Simulation summary

DFT-PBE gives the t-HfO2 (1 0 0) surface (5.3 Å thick) (remark: doubtful: it includes the strain energy of another functional's geometry) a surface energy of 1.69 J/m2.
DFT-PBEsol predicts that the (11-20) surface of Si3C (P3m1) (6.7 Å film) has a surface energy of 0.80 J/m2.
DFT-PBEsol gives the Cr1 Sb2 (0 1 0) surface (Pnnm, #58) (6.8 Å thick) a surface energy of 0.99 J/m2.
DFT-PBE predicts that the Pd1 S1 Se1 (0 0 1) surface (P21/c, #14) (8.5 Å thick) (remark: doubtful: it includes the strain energy of another functional's geometry) has a surface energy of 0.51 J/m2.
EAM (force field) predicts that the Au (1 1 1) surface (Fm-3m, #225) (14.4 Å thick) has a surface energy of 1.20 J/m2. As measured, Au (Fm-3m) has a mean surface energy of 1.41 J/m² (at melting point, in vacuum, zero creep).
MACE-MPA-0 (machine-learned potential) predicts that the Ge1 Si1 W1 (1 0 0) surface (Cmmm, #65) (4.7 Å thick) has a surface energy of 1.44 J/m2.
r²SCAN+D3(BJ)-ATM gives the Al2 Ca3 Ga1 Sb1 (1 0 0) surface (Imm2, #44) (4.3 Å thick) (remark: doubtful: it includes the strain energy of another functional's geometry) a surface energy of 0.87 J/m2.
DFT-PBE gives the Hf2 Lu1 Zr1 (11-20) surface (P-6m2, #187) (9.7 Å thick) (remark: doubtful: it includes the strain energy of another functional's geometry) a surface energy of 1.54 J/m2.
DFT-r2SCAN gives the chalcopyrite CuInTe2 (1 1 0) surface (8.9 Å thick) a surface energy of 0.35 J/m2.
EAM (force field) gives the Mo1 W1 (0 0 1) surface (Imma, #74) (9.0 Å thick) a surface energy of 2.40 J/m2.
PET-OMAD-S (machine-learned potential) gives the Fe1 Hf1 Se1 (1 1 0) surface (F-43m, #216) (8.1 Å thick) a surface energy of 1.33 J/m2.
PET-MAD-S 1.6 (machine-learned potential) predicts that the alpha-GeTe (11-20) surface (R3m, #160) (10.4 Å thick) has a surface energy of 0.42 J/m2.
SevenNet-0 (machine-learned potential) predicts that the Cu1 O1 (1 0 1) surface (P42/mmc, #131) (7.7 Å thick) has a surface energy of 0.60 J/m2.
PET-OMAD-S (machine-learned potential) predicts that the Cs1 Lu1 S2 (11-20) surface (R-3m, #166) (5.9 Å thick) has a surface energy of 0.58 J/m2.
DFT-PBE predicts that the N3 Sc2 Y1 (0 1 0) surface (Immm, #71) (9.4 Å thick) has a surface energy of 1.03 J/m2.
WC gives the 3C-GaP (1 1 0) surface (5.8 Å thick) a surface energy of 0.92 J/m2. Experiment gives it a surface energy of 1.9 J/m² (zinc-blende, (110) face).
revPBE predicts that the Ir1 S1 Sb1 (1 0 0) surface (Pmn21, #31) (3.8 Å thick) has a surface energy of 0.74 J/m2.
EAM (force field) gives the Fe (1 1 1) surface (Fm-3m, #225) (9.8 Å thick) a surface energy of 1.43 J/m2. As measured, Fe (δ, Im-3m) has a mean surface energy of 1.91 J/m² (at melting point, in argon, zero creep).
DFT-PBE predicts that the N2 W1 (11-20) surface (P63/mmc, #194) (4.4 Å thick) has a surface energy of 3.24 J/m2.
DFT-PBE gives the Ge3 Pt2 (0 0 1) surface (Pnma, #62) (9.3 Å thick) (remark: doubtful: it includes the strain energy of another functional's geometry) a surface energy of 1.13 J/m2.
DFT-r2SCAN gives the half-Heusler TiNiSi (1 1 0) surface (3.9 Å thick) (remark: doubtful: it includes the strain energy of another functional's geometry) a surface energy of 2.41 J/m2.
rigid-ion Morse (force field) gives the Ge1 O4 Sn1 (0 1 0) surface (Cmmm, #65) (9.8 Å thick) a surface energy of 1.95 J/m2.
MACE-MPA-0 (machine-learned potential) gives the (100) surface of MoP2 (C2/m) (3.7 Å film) a surface energy of 1.41 J/m2.
DFT (LDA) predicts that the (11-20) surface of Pb3S2Se (P-3m1) (6.3 Å film) has a surface energy of 0.70 J/m2.
EAM (force field) gives the (110) surface of TiCo (Pm-3m) (6.2 Å film) a surface energy of 1.70 J/m2.
DFT-PBEsol predicts that the O5 Ta2 (0 0 1) surface (C2/m, #12) (3.4 Å thick) has a surface energy of 1.01 J/m2.
WC gives the Al1 N2 Sc1 (11-20) surface (P3m1, #156) (10.0 Å thick) (remark: doubtful: it includes the strain energy of another functional's geometry) a surface energy of 1.50 J/m2.
MS2 predicts that the Ge2 Ni1 Ru1 (0 1 0) surface (Pmn21, #31) (5.6 Å thick) (remark: doubtful: it includes the strain energy of another functional's geometry) has a surface energy of 2.64 J/m2.
DFT (LDA) gives the S1 Te1 Zn2 (11-20) surface (P3m1, #156) (4.0 Å thick) (remark: doubtful: it includes the strain energy of another functional's geometry) a surface energy of 0.31 J/m2.
DFT-PBEsol gives the (110) surface of rutile TiO2 (P42/mnm) (13.0 Å film) a surface energy of 0.55 J/m2. When TiO2 (rutile, P42/mnm) is measured, the mean surface energy is 2.2 J/m² (calorimetry).
r²SCAN+D4 gives the (001) surface of AgP2 (P21/c) (14.5 Å film) (remark: doubtful: it includes the strain energy of another functional's geometry) a surface energy of 1.23 J/m2.
DFT-PBEsol gives the Ga4 In1 Sb5 (11-20) surface (R3m, #160) (4.5 Å thick) (remark: doubtful: it includes the strain energy of another functional's geometry) a surface energy of 0.44 J/m2.